compound  symmetry  system  functional  remark  result
SrAu2BiF8  P-1, triclinic  -  r²SCAN  -  density 7.215 g/cm³; mean distance to the nearest neighbour 2.204 Å; lattice constant a 4.233 Å; lattice constant b 5.863 Å; lattice constant c 7.921 Å; mean distance from the Au site to its 4 nearest neighbours 2.285 Å
In5GaP6  P3m1  -  PET-OMat-S (machine-learned potential)  -  lowest optical phonon at the zone centre (negative if imaginary) 35.27 cm⁻¹
NbCo4Pt  F-43m  -  HSE06  doubtful  volume 13.2 Å³/atom
LiScSe2  P3m1, trigonal  -  HSEsol  -  computed smallest direct gap 3.069 eV; hole mass (harmonic mean over directions) 0.379 m_e
diniobium carbide (Nb2C)  P-3m1, trigonal  +3.6% shear, axes [1-100] and [11-20]  rev-vdW-DF2  -  density of states within about 0.2 eV of the Fermi level 0.448 states/eV per atom; mean Fermi velocity 2.953 10⁵ m/s; energy relative to the unstrained cell 7.565 meV/atom; shear stress 4.774 GPa
V12GeAs3  Fm-3  -  PET-MAD-S 1.6 (machine-learned potential)  -  volume 13.1 Å³/atom
Co4FeVS8  R3m  -  r²SCAN  doubtful: it includes the strain energy of another functional's geometry  formation energy -0.51 eV/atom
PdS2O5  C2/c, monoclinic  +2.4% isotropic strain within the (010) plane  rev-vdW-DF2  -  volume 14.8 Å³/atom
KNaMnCl6  C2  spins 120° spiral  HSE06  -  magnetic moment 0.01 μB/atom
Ni3AuCu2Bi2  Amm2, orthorhombic  -  MACE-MPA-0 (machine-learned potential)  -  volume 16.5 Å³/atom
C8H10P2  P21/c, monoclinic  at p = 4 GPa  r²SCAN+D3(BJ)-ATM  -  volume 8.7 Å³/atom
V3Co2Pt  P4/mmm  on the lattice of V3Rh2Pt  PBEsol  -  computed band gap 0.00 eV
NbZn2Tl  P4/mmm, tetragonal  -  LDA  -  density of states within about 0.2 eV of the Fermi level 0.250 states/eV per atom; mean Fermi velocity 6.414 10⁵ m/s
Rb2NbBr6  C2/m, monoclinic  -  MACE-MPA-0 (machine-learned potential)  -  bulk modulus 8 GPa
ordered Ba0.5Sr0.5InP  P-3m1, trigonal  -  PBEsol  -  formation energy -0.65 eV/atom
Ca2NiCu3Ga4  P-4m2  -  HSE06  -  computed band gap 0.00 eV